With LAK ΔSCF on r²SCAN geometries, we obtain for an O atom (of a hydroxyl; neighbours Ga at 2.06 Å (which has 5 O), Zn at 2.14 Å (5 O), In at 2.17 Å (6 O); H at 0.964 Å; 0.96 Å from the defect) at interstitial H (charge +1; as a hydroxyl; nearest metals Ga at 2.3 Å, In at 2.5 Å, Ga at 2.5 Å, Zn at 2.6 Å and Ga at 2.7 Å) in amorphous InGaZnO4 (cooled at 270 K/ps) (remark: a learned potential made the glass; without the cell's charged background, about 0.2 eV higher per unit of positive charge) an O 1s XPS binding energy shift vs. the mean over O atoms in the defect-free film of 2.12 eV.

With r²SCAN-D4/SMD//B3LYP-D4 with no outer waters, we obtain for the aqueous half-reaction [RuO2F2(OH)]⁻ + H2O + 2 H⁺ + 2 e⁻ ⇌ [RuF2(OH)3(H2O)]⁻ (remark: the same calculation in ωB97M-V/SMD missed its lab check; the method's mean absolute error on like measurements is 0.26 V) an E° vs SHE of 0.67 V.